RbLaBr4 (R-3m, rhombohedral) / HSEsol / mean atomic volume 35.9 A^3/atom
ScNiSi2 (Cmcm, orthorhombic) / DFT-PBE / mean atomic volume 14.3 A^3/atom